Calculated properties

Q: What does PBEsol give for Hf on Si's site paired with one Si vacancy in HfSi2 [Cmcm] (remark: the same calculation in r2SCAN missed its lab check on diffusion in compounds; the path runs obliquely to this direction)?
A: The migration energy along a is 1.61 eV, the Q_a (E_f + E_m), stoichiometric crystal at 300 °C is 5.46 eV and the migration barrier along the a axis relative to the lowest metastable state on the path is 1.22 eV.

Task: estimate the optB86b-vdW on r2SCAN geometries result for In migration by the vacancy mechanism in Ti3SiC2 [P63/mmc] (on Si's site, paired with a vacancy of Si) (remark: not checked against measurements; activation energies built on it missed their lab check).
Answer: E_m in the (001) plane 0.90 eV and maximum saddle-point energy of the dopant-moving jumps, with the lowest dopant–vacancy pair as zero 0.90 eV

Q: What does PBEsol on r2SCAN geometries give for vacancy-mediated migration of tungsten in rhodium aluminide [Pm3̄m, No. 221] (substitutional on the Rh site, paired with V_Rh) (remark: not checked against measurements; activation energies built on it missed their lab check)?
A: The E_m (3D) is 3.68 eV and the maximum saddle-point energy of the dopant-moving jumps, with the lowest dopant–vacancy pair as zero is 3.68 eV.

Task: estimate the PBEsol on r2SCAN geometries result for interstitial palladium diffusion in tantalum hemicarbide [P3̄m1, No. 164] (remark: not checked against measurements).
Answer: E_m in the (001) plane 3.71 eV, upper bound on the migration barrier for three-dimensional diffusion 3.79 eV and formation energy of the highest transition state for Pd migration, referenced to bulk Pd 9.10 eV

Task: estimate the RPBE on r2SCAN geometries result for vacancy-mediated migration of vanadium in titanium monosilicide [Pnma, No. 62] (substituting for Ti, with an Ti vacancy partner, cell setting b < c < a) (remark: not checked against measurements; activation energies built on it missed their lab check).
Answer: migration barrier E_m (∥ [010]) 3.20 eV, upper bound on the migration barrier for three-dimensional diffusion 3.36 eV and maximum saddle-point energy of the dopant-moving jumps, with the lowest dopant–vacancy pair as zero 3.20 eV

Q: What does RPBE+D4 give for diffusion of the interstitial C in bulk θ-CuAl2 (remark: the same calculation in r2SCAN missed its lab check)?
A: The barrier to migration is 0.87 eV.

Q: What does r2SCAN give for vacancy-mediated migration of iron in ruthenium monosilicide [Pm3̄m, No. 221] (substitutional on the Si site, paired with V_Si) (remark: not checked against measurements; activation energies built on it missed their lab check)?
A: The E_m (3D) is 3.19 eV and the maximum saddle-point energy of the dopant-moving jumps, with the lowest dopant–vacancy pair as zero is 3.19 eV.

Q: What does RPBE on r2SCAN geometries give for vacancy-mediated migration of iridium in tantalum carbide [Fm3̄m, No. 225] (substitutional on the Ta site, paired with V_Ta) (remark: not checked against measurements; activation energies built on it missed their lab check)?
A: The E_m (3D) is 4.46 eV and the maximum saddle-point energy of the dopant-moving jumps, with the lowest dopant–vacancy pair as zero is 2.19 eV.

Task: estimate the optB86b-vdW on r2SCAN geometries result for interstitial antimony diffusion in Ta₂AlC [P6₃/mmc, No. 194] (remark: not checked against measurements).
Answer: E_m in the (001) plane 1.19 eV, upper bound on the migration barrier for three-dimensional diffusion 8.55 eV and formation energy of the highest transition state for Sb migration, referenced to bulk Sb 4.22 eV

Q: What does optB86b-vdW on r2SCAN geometries give for W migration by the interstitial mechanism in TiSi2 [Cmcm] (axes a < c < b) (remark: not checked against measurements)?
A: The migration barrier E_m (∥ [100]) is 2.13 eV, the E_m in the (010) plane is 2.17 eV, the upper bound on the migration barrier for three-dimensional diffusion is 3.30 eV and the formation energy of the highest transition state for W migration, referenced to bulk W is 6.39 eV.

Task: estimate the PBEsol result for diffusion of the interstitial N along the coincidence interface of Al-terminated θ-CuAl2(001) with O-terminated α-quartz SiO2(0001) (matched at 3:5 surface cells, rotated by 15°, SiO2 strained by 3.5% and -0.4%) (remark: the same calculation in r2SCAN missed its lab check; an idealized interface; some host atoms leave their sites in the lowest form).
Answer: ΔE_m ([010]) 2.12 eV, ΔE_m ([1̄00]) 2.12 eV, lowest-direction migration energy relative to bulk 0.57 eV and migration barrier in the easiest direction minus the bulk's, plus the segregation energy -0.47 eV

Q: What does RPBE give for Al on Ir's site paired with one Ir vacancy in Al3Ir [P63/mmc] (remark: the same calculation in r2SCAN missed its lab check on diffusion in compounds; its lowest form is Al vacancy plus 2 × Al on Ir's site; a lower path may exist; may depend on the cell's size; may not be converged with the cell's size; the crystal distorts easily, so it may depend on the cell)?
A: The basal-plane migration energy is 3.46 eV, the basal-plane migration barrier relative to the lowest metastable state on the path is 2.67 eV, the E_sp − E_unrec (⊥ c), saddle point minus unreconstructed defect is 2.99 eV, the E_m along c is 3.46 eV, the c-direction migration barrier E_m (reference: lowest metastable intermediate on the path) is 2.67 eV and the transition-state energy for migration along the c axis, referenced to the unreconstructed defect is 2.99 eV.

Task: estimate the RPBE result for Mo-Si divacancy in MoSi2 [I4/mmm] (remark: the same calculation in r2SCAN missed its lab check on diffusion in compounds; a lower path may exist; uses lower magnetic states in which it wasn't relaxed).
Answer: basal-plane migration energy 3.63 eV, basal-plane migration barrier relative to the lowest metastable state on the path 3.31 eV and E_m along c 4.51 eV

Task: estimate the PBEsol result for diffusion of the interstitial C along the coincidence interface of Si-terminated NiSi2(111) with Si-terminated 3C-SiC(111) (surface cell ratio 9:13, misorientation 13.9°, ε1 = 2.9% and ε2 = 2.9% in SiC) (remark: the same calculation in r2SCAN missed its lab check; an idealized interface; some host atoms leave their sites in the lowest form).
Answer: ΔE_m ([1̄01]) 1.63 eV, ΔE_m ([12̄1]) 1.63 eV, lowest-direction migration energy relative to bulk 1.13 eV and migration barrier in the easiest direction minus the bulk's, plus the segregation energy -0.49 eV

Q: What does r2SCAN give for diffusion of the interstitial C along the coincidence interface of Al3Sc(111) with N-terminated WC-type TaN(0001) (surface cell ratio 1:4, misorientation 0°, ε1 = -1.6% and ε2 = -1.6% in TaN) (remark: this method missed its lab check; an idealized interface)?
A: The ΔE_m ([101̄]) is 1.25 eV, the ΔE_m ([1̄21̄]) is 1.25 eV, the lowest-direction migration energy relative to bulk is -0.73 eV and the migration barrier in the easiest direction minus the bulk's, plus the segregation energy is -0.83 eV.

Task: estimate the optB86b-vdW on r2SCAN geometries result for La migration by the vacancy mechanism in TaN [P-6m2] (on Ta's site, paired with a vacancy of Ta) (remark: not checked against measurements; a structure wasn't relaxed in its final electronic state; activation energies built on it missed their lab check).
Answer: E_m in the (001) plane 4.28 eV, upper bound on the migration barrier for three-dimensional diffusion 4.44 eV and maximum saddle-point energy of the dopant-moving jumps, with the lowest dopant–vacancy pair as zero 1.23 eV